Co2Pd3Ni(11-20) surface (space group P3m1, #156), 7.9 Å film
functional: r²SCAN
magnetic moment per atom: 0.95 Bohr magnetons per atom

Ce2GeBr2 (space group P-3m1, #164)
functional: HSE12
magnetic moment per atom: 0.40 Bohr magnetons per atom

Co4Ga3Ge (space group P4/mmm), (110) surface, 6.0 Å film
functional: HSE06
magnetic moment per atom: 0.75 Bohr magnetons per atom

Co3Zn(11-20) surface (space group R-3m, #166), 7.5 Å film
functional: PBEsol
magnetic moment per atom: 1.20 Bohr magnetons per atom

VSnO4(110) surface (space group I4_1md, #109), 4.6 Å film
functional: LDA
magnetic moment per atom: 0.00 Bohr magnetons per atom

Fe4Al3 (space group I4/mmm)
functional: LDA
magnetic moment per atom: 1.23 Bohr magnetons per atom

TiCrAlC(11-20) surface (space group P-6m2, #187), 7.3 Å film
functional: LDA
magnetic moment per atom: 0.00 Bohr magnetons per atom

CoNi5(11-20) surface (space group P-6m2, #187), 3.7 Å film
functional: PBEsol
magnetic moment per atom: 0.94 Bohr magnetons per atom